We ran HSEsol on FrTaCl6 in R-3 and found that its net magnetic moment μ is 0.0 μB/atom.
When Ag2CO3 in C2/c is calculated with PBE+D3, the formation energy is -0.7 eV per atom. Experiment gives Ag2CO3 (P21/m) a formation enthalpy of -505 kJ/mol (298 K).